Calculated properties

* CaAuSb [P63/mmc], holes: r²SCAN+SOC (remark: The undoped crystal's own electrons and holes change the coefficient by 10 μV/K or more up to 10²⁰ per cm³ at 300 K, up to 10²⁰ at 600 K and up to 10²⁰ at 900 K, and the second set's often at heavier doping and lower temperature too. Those values, of which some even have their sign reversed, hang on the overlap, and on giving electrons and holes the same relaxation time. r2SCAN can close a real gap) S (300 K, doping 1e+18 cm⁻³) 29 μV K⁻¹, S (300 K, doping 1e+19 cm⁻³) 30 μV K⁻¹, S (300 K, doping 1e+20 cm⁻³) 14 μV K⁻¹, S (300 K, doping 1e+21 cm⁻³) 15 μV K⁻¹
* BeP2 [P4_12_12], electrons: HSE06+SOC S (300 K, doping 1e+18 cm⁻³) -550 μV K⁻¹, S (300 K, doping 1e+19 cm⁻³) -352 μV K⁻¹, S (300 K, doping 1e+20 cm⁻³) -159 μV K⁻¹, S (300 K, doping 1e+21 cm⁻³) -37 μV K⁻¹
* YBO2Se [Cmc2_1], electrons: r²SCAN+SOC S (300 K, doping 1e+18 cm⁻³) -600 μV K⁻¹, S (300 K, doping 1e+19 cm⁻³) -402 μV K⁻¹, S (300 K, doping 1e+20 cm⁻³) -210 μV K⁻¹, S (300 K, doping 1e+21 cm⁻³) -66 μV K⁻¹
* Cs2PtH4 [P4_2/mnm], electrons: r²SCAN+SOC S (300 K, doping 1e+18 cm⁻³) -691 μV K⁻¹, S (300 K, doping 1e+19 cm⁻³) -493 μV K⁻¹, S (300 K, doping 1e+20 cm⁻³) -297 μV K⁻¹, S (300 K, doping 1e+21 cm⁻³) -117 μV K⁻¹